Computed values

- a C vacancy with added 4 H near the interface of SiO2 on the polar faces of 4H-SiC, 3.8 Å into the 4H-SiC from interface 1, the Si face, (0001), of 4H-SiC against SiO2: DFT (r2SCAN) (remark: one site in one model; a metastable level in HSE06; the same calculation in HSE06 missed its lab check) transition level above valence band of 4H-SiC (+2/+1) 1.04 eV